DFT results

| formula | symmetry | method | result |
|---|---|---|---|
| Au2BaCaIn2 | P-3m1 | DFT (r2SCAN) | bare Drude plasma energy 3.90 eV; minimum unscreened plasma energy over polarizations 2.01 eV; lowest bulk plasmon energy 7.87 eV; −ε′/ε″ (633 nm) 0.24; absorptance averaged over the solar spectrum in the opaque limit 43 %; visible light transmittance of a 10 nm film 32 % |
| VMnRu2 | P4/mmm | DFT (r2SCAN) | average volume per atom 13.6 Å^3/atom |
| La6RuSn2 | P-62m | DFT (r2SCAN) | La–Ru nearest-neighbor distance 2.98 angstrom; La–Sn nearest-neighbor distance 3.37 angstrom |
| GeNi5Sb | P4/mmm | DFT (r2SCAN) | average volume per atom 12.9 Å^3/atom |
| Cu4NiSe4 | I-42m | DFT (r2SCAN) | ΔE_f -0.19 eV/atom |
| B4MnNb5Ru10 | P4/m | DFT (r2SCAN) | B NQCC (absolute value) 0.186 MHz; highest B NQR frequency 0.102 MHz |
| PtRh2Sc4Zn | R-3m | DFT (r2SCAN) | ε″ (interband, 0.5 eV) 116; ε″ (interband, 0.75 eV) 70; ε″ (interband, 1 eV) 33; ε″ (interband, 1.25 eV) 16; ε″ (interband, 1.5 eV) 10; ε″ (interband, 2 eV) 8.1 |
| Al3Fe4Ti | P4/mmm | DFT (r2SCAN) | Fe–Al nearest-neighbor distance 2.47 angstrom; Ti–Fe nearest-neighbor distance 2.55 angstrom |